Simulation summary

Ge2H6O2S (space group Cmcm), -0.75% uniaxial strain along [010] by rVV10 -> strain-induced change in total energy 0.052 meV per atom, σ (uniaxial, tension positive) -0.155 GPa